Simulation summary

Compound & Case & Functional & Al-Al distance [Å] & Shortest Al-C distance [Å] & Shortest Al-O distance [Å] \\
\hline
gaseous [AlMe2(OiPr)]2 & name: isopropoxodimethylaluminium dimer & ωB97X-D3(BJ) & 2.800 & 1.957 & 1.854 \\